HSE06 on r2SCAN geometries predicts that an In atom (with a share of the trapped electrons; neighbours O at 1.99, 2.20 and 2.21 Å; nearest metal Zn at 2.53 Å; 4.02 Å from the defect) at interstitial H (charge -1; as a hydroxyl; nearest metals Zn at 2.1 Å, Ga at 2.3 Å, Ga at 2.5 Å, In at 2.9 Å and In at 3.2 Å) in amorphous InGaZnO4 generated with a cooling rate of 270 K/ps (remark: such values missed their lab check, which had only other elements; a learned potential made the glass; metals trap two of the electrons, and in HSE06 such forms are almost never as stable as charge +1; includes a lasting rearrangement of the glass; the sign means little, as η is near 1) has a ¹¹⁵In NMR quadrupolar coupling parameter C_Q of -387 MHz and a η (EFG) of 0.99.